Computed values

| compound | symmetry | case | method | theoretical largest gap near E_F [eV] | theoretical energy gap between occupied and unoccupied states [eV] |
|---|---|---|---|---|---|
| In4Al4P4Sb3As | R3m | Mg substituting for In (next to 3 P and 1 Sb), 1 in 8 | PBEsol+D3 | 0.270 | 0.000 |